| formula | case | theory | remark | distance from the film's outermost cations to the electrode's first plane [Å] | buckling of the electrode's first plane [Å] | Bader charge of the nearer half of the electrode [e/nm²] | mean Bader charge of the film's outermost O [e] | greatest height of the film's O beyond its outermost cations [Å] |
|---|---|---|---|---|---|---|---|---|
| short-circuited W(110)/Hf0.5Zr0.5O2(001)/W(110) capacitor with a polar Pca2_1 film | 8 cation planes thick, ordered alloy, bcc W strained to fit the film, abrupt single-domain model, polarization counted from cubic fluorite, with 1/2 O added for each outermost cation at its top interface, polarized away from the top interface, at the interface that the polarization points toward | r2SCAN+rVV10 | not checked against measurements | 2.55 | 0.32 | -0.04 | -1.26 | 0.90 |